DFT results

According to a collision-limit estimate on PBE0-D3(BJ), the gas-phase reaction InMe2(OtBu) → InMe2 + OtBu (remark: not checked against measurements) has an upper limit of log10 k∞ (k∞ in s⁻¹) at 200 °C of -15.8, an upper limit of log10 k∞ (k∞ in s⁻¹) at 300 °C of -9.6 and an upper limit of log10 k∞ (k∞ in s⁻¹) at 400 °C of -5.3.

At the a collision-limit estimate on ωB97M(2)//PBE0-D3(BJ) level, the gas-phase reaction SnMe3(SMe) → SnMe3 + SMe (remark: not checked against measurements) shows an upper limit of log10 k∞ (k∞ in s⁻¹) at 200 °C of -15.3, an upper limit of log10 k∞ (k∞ in s⁻¹) at 300 °C of -9.4 and an upper limit of log10 k∞ (k∞ in s⁻¹) at 400 °C of -5.3.

At the a collision-limit estimate on PBE0-D3(BJ) level, the gas-phase reaction RhCp(C2H4)(CO) → RhCp(CO) + C2H4 (remark: not checked against measurements; a ground state's spin is unsure) shows an upper limit of log10 k∞ (k∞ in s⁻¹) at 200 °C of -3.7, an upper limit of log10 k∞ (k∞ in s⁻¹) at 300 °C of 0.2 and an upper limit of log10 k∞ (k∞ in s⁻¹) at 400 °C of 2.9.

At the a collision-limit estimate on r2SCAN-D4//PBE0-D3(BJ) level, the gas-phase reaction Mg(OtBu)2 → Mg(OtBu) + OtBu (remark: not checked against measurements) shows an upper limit of log10 k∞ (k∞ in s⁻¹) at 200 °C of -22.3, an upper limit of log10 k∞ (k∞ in s⁻¹) at 300 °C of -15.1 and an upper limit of log10 k∞ (k∞ in s⁻¹) at 400 °C of -10.0.

At the a collision-limit estimate on r2SCAN-D4//PBE0-D3(BJ) level, the gas-phase reaction Fe(CO)4(N2) → Fe(CO)4 + N2 (remark: not checked against measurements; a ground state's spin is unsure) shows an upper limit of log10 k∞ (k∞ in s⁻¹) at 200 °C of 10.8, an upper limit of log10 k∞ (k∞ in s⁻¹) at 300 °C of 12.2 and an upper limit of log10 k∞ (k∞ in s⁻¹) at 400 °C of 13.1.

At the a collision-limit estimate on ωB97M-V//PBE0-D3(BJ) level, the gas-phase reaction SrBr2 → SrBr + Br (remark: not checked against measurements) shows an upper limit of log10 k∞ (k∞ in s⁻¹) at 200 °C of -30.5, an upper limit of log10 k∞ (k∞ in s⁻¹) at 300 °C of -22.5 and an upper limit of log10 k∞ (k∞ in s⁻¹) at 400 °C of -16.8.

At the a collision-limit estimate on ωB97M-V//PBE0-D3(BJ) level, the gas-phase reaction HfHCl3 → HfCl3 + H (remark: not checked against measurements) shows an upper limit of log10 k∞ (k∞ in s⁻¹) at 200 °C of -18.9, an upper limit of log10 k∞ (k∞ in s⁻¹) at 300 °C of -12.8 and an upper limit of log10 k∞ (k∞ in s⁻¹) at 400 °C of -8.5.

At the a collision-limit estimate on ωB97M-V//PBE0-D3(BJ) level, the gas-phase reaction SnCl3(hmds) → SnCl3 + hmds (hmds: bis(trimethylsilyl)amido) (remark: not checked against measurements) shows an upper limit of log10 k∞ (k∞ in s⁻¹) at 200 °C of -15.3, an upper limit of log10 k∞ (k∞ in s⁻¹) at 300 °C of -9.0 and an upper limit of log10 k∞ (k∞ in s⁻¹) at 400 °C of -4.5.